Simulation summary

We ran HSE06 on r²SCAN geometries on an O atom (bonded to 2 In and 1 Ga; 3.75 Å from the defect) at an O vacancy holding two H (charge +2; as one H on metal and a hydroxyl; the missing O was bonded to 2 In, 1 Ga and 1 Zn; nearest metals Ga at 1.9 Å, Zn at 2.1 Å, In at 2.3 Å, In at 2.5 Å and Zn at 3.3 Å) in InGaZnO4 quenched into the amorphous state at 3 K ps⁻¹ (remark: such values missed their lab check; a learned potential made the glass) and found that its quadrupole coupling C_Q of ¹⁷O is 5.50 MHz.